{"formula": "BaSrVSnO6", "sg": "P3m1", "xc": "PBE", "wavenumber of the lowest-lying optical phonon at the Brillouin zone centre (negative if imaginary) [cm⁻¹]": -132.2}
{"formula": "tetragonal Pd2BaP2", "sg": "I4/mmm", "case": "started as I4/mmm", "xc": "PBEsol", "wavenumber of the lowest-lying optical phonon at the Brillouin zone centre (negative if imaginary) [cm⁻¹]": 62.23}